PtHg (space group P4/n, tetragonal), (001)-oriented surface by DFT-r2SCAN -> electron work function 4.3 eV
MgSi3 (space group P21/m, monoclinic) by DFT-r2SCAN -> magnetic moment per atom 0.0 μB per atom
Sc2PtAl (space group Fm-3m, cubic) by DFT-r2SCAN -> magnetic moment per atom 0.0 μB per atom
CdGaAsO (space group P21/c, monoclinic) by r2SCAN+rVV10 -> V/N 19 Å3/atom
VSb2Se7 (space group P-1, triclinic) by HSE06+D3 -> largest atomic magnetic moment 1.29 μB, magnetisation μ0M 0.00 T
NiHf2O5 (space group P21/c, monoclinic) by r2SCAN+U -> formation enthalpy -3.2 eV per atom
V2Cr4Ga3N3 (space group I4mm, tetragonal) by DFT-r2SCAN -> modulus of elasticity in shear 75 GPa, elastic modulus (E) 190 GPa
Co2NbMoS6 (space group C2/m, monoclinic) by r2SCAN+rVV10 -> volumetric mass density 5.13 g/cm^3, energy relative to the most stable decomposition products 36 meV/atom, atomisation energy per atom 4.99 eV per atom, Fermi-level density of states 0.21 per eV per atom
CuGeC (space group P3, trigonal) by DFT-r2SCAN -> computed band gap Eg 0.0 eV
La2HfO5 (space group C2/c, monoclinic) by DFT-r2SCAN -> energy relative to the most stable decomposition products 30 meV/atom
ZnTiN2 (zinc titanium nitride) (space group Cc, monoclinic) by DFT-r2SCAN -> formation enthalpy -1.1 eV per atom
ScCrCAs (space group P63mc), (21-30) surface by DFT-r2SCAN -> electron work function 4.1 eV
La2Yb2Te5 (space group Pmc21, orthorhombic) by r2SCAN+rVV10 -> V/N 32 Å3/atom
Co2Rh (space group I4/mmm, tetragonal) by DFT-r2SCAN -> largest atomic magnetic moment 2.18 μB, magnetisation μ0M 1.61 T, absolute spin polarisation at the Fermi level 71 %, energy by which FM order is favored over the best competing order 132 meV per magnetic atom
Bi2InOsO7 (space group Amm2, orthorhombic) by DFT-r2SCAN -> formation enthalpy -1.3 eV per atom
LaCoGe (space group P4/nmm, tetragonal) by DFT-r2SCAN -> volumetric mass density 7.07 g/cm^3, energy relative to the most stable decomposition products 37 meV/atom, atomisation energy per atom 4.78 eV per atom, Fermi-level density of states 0.43 per eV per atom